First-principles data

We ran r2SCAN meta-GGA on TbAuSi (#186) (remark: 4f moments left out) and found that its net magnetization is 0.00 μB per atom. When Rb2SrGeSe4 (P21212) is calculated with r2SCAN meta-GGA, the net magnetization is 0.00 μB per atom. When KSbSe2 (#15) is calculated with r2SCAN+rVV10, the average electron effective mass is 0.50 m₀. When Ti3Sn4Ge2F24 (#14) is calculated with HSE06 hybrid DFT, the calculated band gap is 4.01 eV. When olivine-type Ca2GeS4 is calculated with HSE06 hybrid DFT, the calculated band gap is 3.71 eV. In experiments on KSCN (orthorhombic, Pbcm), the density is 1.886 g/cm³. When potassium rhodanide (#46) is calculated with r2SCAN meta-GGA, the volumetric mass density is 1.84 g/cm³, the E_compound − E_competing phases is 55 meV atom⁻¹ and the cohesive energy E_c is 4.56 eV atom⁻¹. We ran r2SCAN meta-GGA on LuAlC (#164) and found that its net magnetization is 0.00 μB per atom. We ran r2SCAN+rVV10 on Sb2SiPO8Te(PO4) (#11) and found that its cell volume per atom is 13.2 Å³ per atom. When Li2Ag (P-3m1) is calculated with r2SCAN meta-GGA, the volumetric mass density is 4.16 g/cm³, the cohesive energy E_c is 2.14 eV atom⁻¹ and the total DOS at the Fermi energy is 0.336 per eV per atom. We ran r2SCAN meta-GGA on PbBiInSe3 (#156) and found that its cell volume per atom is 29.1 Å³ per atom. We ran a symmetry test for piezoelectricity on Sr3CaSb2O (#71) and found that its maximum shear-mode piezoelectric charge constant among all cuts is 0.0 pC/N. Measurements on MgO (Fm-3m) find a band gap of 7.6 eV. We ran HSE06 hybrid DFT on h-BN-type magnesium oxide and found that its calculated band gap is 5.05 eV.